Calculated properties

formula & space group & functional & calculated E_gap [eV] \\
\hline
Al2WO6 & P-31m & r2SCAN meta-GGA & 2.82 \\
ordered Hg0.4Zn0.6Te & C2, #5 & r2SCAN+rVV10 & 0.79 \\